Simulation summary

The (0001) face of TmFe₂Al (P6₃/mmc) was studied in r²SCAN, where its non-dissociative H₂O adsorption energy with the r2SCAN functional equals -1.01 eV.
Hf2Nb2C3 (R-3m) was studied in r²SCAN, where its mean atomic volume equals 13 Å^3/atom.
CrGeTe3 (R-3) (scheme: MBD-FI, parts: layers) was studied in HSE06 without dispersion (on r2SCAN+rVV10's structures), where its HSE06 exfoliation energy without dispersion correction equals -0.6 meV/Å^2.
Within r2SCANh, FeGaTeO₆ (P3̄1c) is found to have a theoretical band gap E_g of 3.1 eV.
NaSrCaSi₄O₁₀F (P1̄) was studied in r²SCAN, where its mean atomic volume equals 13 Å^3/atom.
Within HSEsol, Cs₇CaHg₄Ge₄Te₁₆ (P1) is found to have an E_f of -0.6 eV/atom.
PdGeTe (Pca2₁) was studied in r²SCAN, where its E_f equals -0.3 eV/atom.
The (102) surface of AgZn2InTe4 (I-4) was studied in r²SCAN, where its specific surface energy equals 0.3 J m-2.
The (112̄3) face of hR24-WB₃ was studied in r²SCAN, where its E_vac − E_F equals 4.9 eV.
Interstitial C in α-Sr2V2O7 (P-1) was studied in r²SCAN, where its C binding energy (one added atom) equals -3.61 eV, its volume change on inserting one C atom equals 7.7 Å3 and its change in total cell magnetisation on addition of one carbon atom equals 2 μ_B.
The (101̄2) face of kappa-Hf₉Mo₄B was studied in r²SCAN, where its specific surface energy equals 2.4 J m-2.
The (001) face of BaCu₃O₄ (Cmmm) was studied in r²SCAN, where its E_ads of H₂O (r2SCAN) equals -0.83 eV, its E_ads of NH₃ (r2SCAN) equals -0.63 eV and its adsorption energy of H₂O relative to that of NH₃ at the r²SCAN level equals -0.202 eV.